Within GAM, zinc-blende beryllium telluride (+1.2% uniaxial strain along [110]) is found to have a mean atomic volume of 24 A^3/atom.